## C16H8I2N2O2 (space group P21/c, no. 14)
r2SCAN+rVV10 results
2p orbital population per C atom (occupied states): 2.5
normalized first moment of the occupied C 2p projected density of states about the VBM: -5.60 eV
1s orbital population per H atom (occupied states): 0.6
normalized first moment of the occupied H 1s projected density of states about the VBM: -6.99 eV
2p orbital population per O atom (occupied states): 4.6
normalized first moment of the occupied O 2p projected density of states about the VBM: -4.22 eV